a C vacancy with 4 N in place of 4 Si beside it near the interface of SiO2 on the polar faces of 4H-SiC (3.8 Å into the 4H-SiC from interface 1, the Si face, (0001), of 4H-SiC against SiO2) was studied in TASK (remark: one site in one model; shallow levels aren't counted; includes a wider rearrangement of the stack), where its stable charge with the Fermi level at the VBM of 4H-SiC equals 3 e and its stable charge with the Fermi level at the CBM of 4H-SiC equals -1 e.